Crystal & Space group & Functional & Heat of formation [eV per atom] \\
\hline
RbTlTeSe4 & Cm & r2SCAN+rVV10 & -0.49 \\
HfNbNiSi2 & C2/m & DFT (r2SCAN) & -0.82 \\
Y9Mg4Pt & P63/mmc & DFT (r2SCAN) & -0.29 \\
CaFeRuB2 & I-4m2 & DFT (r2SCAN) & -0.30 \\
CsK2HgF6 & P2_1/c & DFT (r2SCAN) & -2.32 \\
ZnIn2Sn & P4/mmm & DFT (r2SCAN) & 0.15 \\
V4WMn3 & P4/mmm & DFT (r2SCAN) & -0.17 \\
AgZn8 & I4/mmm & DFT (r2SCAN) & 0.02 \\
LaAg6Zn2 & P4/mmm & DFT (r2SCAN) & -0.15 \\
NiPdGe & P4/nmm & DFT (r2SCAN) & -0.44 \\
SrUNbO6 & P-31c & r2SCAN+U & -3.34 \\
SrCd2MnF8 & I-4 & r2SCAN+U & -3.02 \\